r2SCAN+D3(BJ)-ATM run on ScK2SbTe3S (Pm) finished: average ε∞ = 8.318, polarization-averaged long-wavelength refractive index = 2.884
r2SCAN run on BaSrZn2SiSn (P3m1) finished: cell volume per atom = 27.7 Å^3/atom
PBEsol+DMFT run on WV2 (I4/mmm) finished: long-time d-shell moment in the paramagnet (maximum over sites) = 0.220 μB, highest instantaneous on-site magnetic moment of the d electrons = 1.848 μB, quasiparticle mass enhancement = 1.213
PBEsol run on Cu2LuLaO2Se2 (P4mm), -1% biaxial strain in the (100) plane (remark: doubtful) finished: average ε∞ = 8.621, polarization-averaged long-wavelength refractive index = 2.936
PET-OMAD-S+D3(BJ) (machine-learned potential) run on Mg3ZnO4 (Pmmm), -2% uniaxial strain along [010] finished: energy difference ΔE with respect to the unstrained lattice = 3.182 meV per atom, uniaxial stress (+ tensile, − compressive) = -5.669 GPa
r2SCAN run on GaNi2Sc3 (P4/mmm) finished: calculated bandgap energy = 0.00 eV
PBEsol run on K2CuAuO4 (Amm2) finished: bulk modulus B = 36 GPa
PBEsol run on PtZrHfS6 (P3m1), +2.25% biaxial strain in the (0001) plane finished: calculated bandgap energy = 0.62 eV
PBEsol run on AlB3N4 (P-4m2), at 3 GPa (remark: without LO-TO splitting) finished: highest Γ-point phonon frequency = 1169 cm⁻¹
HSE06+D3 run on CO2 (P42/mnm) finished: calculated bandgap energy = 8.32 eV
PBEsol run on Zn2Ca2Sr (Cmmm) finished: bulk modulus B = 26 GPa
HSE06 run on Y4ScN5 (I4/m) finished: mass per unit volume = 5.615 g/cm3, mean distance to the closest neighbouring atom = 2.360 Å, length of lattice vector a = 7.598 Å, c-axis length = 4.822 Å, average distance from the Y site to its 6 nearest neighbors = 2.418 Å
HSE06 run on ZnPt3 (I4/mmm) finished: density of states N(E) averaged over approximately EF ± 0.2 eV = 0.812 states/eV per atom, average electron speed at the Fermi level = 3.507 10⁵ m/s
HSE06 run on BiZnHf (I4/mmm) finished: wavenumber of the lowest-lying optical phonon at the Brillouin zone centre (negative if imaginary) = 62.16 cm⁻¹
PET-OMat-S (machine-learned potential) run on In4GaP4As (Imm2) finished: polycrystalline shear modulus in the Voigt-Reuss-Hill approximation = 32.34 GPa, E_Hill = 81.99 GPa, Poisson's ratio νH in the Hill approximation = 0.268, estimated Vickers hardness (empirical correlation) = 4.884 GPa, aggregate compressional wave velocity VP = 4.669 km/s, transverse sound velocity vt of the polycrystalline aggregate = 2.631 km/s
BEEF-vdW run on SrCO3 (R3m), +0.75% uniaxial strain along [0001] finished: energy difference ΔE with respect to the unstrained lattice = 0.018 meV per atom, uniaxial stress (+ tensile, − compressive) = 0.314 GPa
SevenNet-0 (machine-learned potential) run on LiKS (P-6m2) finished: polycrystalline shear modulus in the Voigt-Reuss-Hill approximation = 17.13 GPa, E_Hill = 41.99 GPa, stiffness matrix element C11 = 59.24 GPa, stiffness matrix element C12 = 18.59 GPa, stiffness matrix element C13 = 5.95 GPa, stiffness matrix element C33 = 52.64 GPa
PBEsol run on AlTiO3 (R-3), +1% biaxial strain in the (0001) plane, other dimensions held finished: magnetic moment per atom = 0.20 μ_B/atom
PET-MAD-S 1.6+D3(BJ) (machine-learned potential) run on MgRaPH (P3m1), +1% biaxial strain in the (0001) plane, other dimensions held (remark: without LO-TO splitting) finished: highest Γ-point phonon frequency = 1033 cm⁻¹
HSE12s+SOC run on CoWGe (P63mc), on the lattice of NbCoGe finished: density of states N(E) averaged over approximately EF ± 0.2 eV = 0.441 states/eV per atom
HSE06 run on NiPtMoTi (Pmmm) finished: E_f = -0.41 eV per atom
r2SCAN run on MgNbTi (Imm2) finished: density of states N(E) averaged over approximately EF ± 0.2 eV = 0.612 states/eV per atom, average electron speed at the Fermi level = 3.750 10⁵ m/s, direction-averaged Drude plasma frequency = 3.780 eV, directionally averaged resistivity–mean free path product = 14.71 10⁻¹⁶ Ω m²
LAK run on Ti4PdAu (Cmmm) (remark: doubtful: it includes the strain energy of another functional's geometry) finished: E_f = -0.33 eV per atom
r2SCAN run on Sc3In2P5 (C2/m) finished: mass per unit volume = 4.360 g/cm3, mean distance to the closest neighbouring atom = 2.679 Å, length of lattice vector a = 12.60 Å, lattice constant b = 3.806 Å, c-axis length = 9.366 Å, conventional unit cell angle β = 118.3 °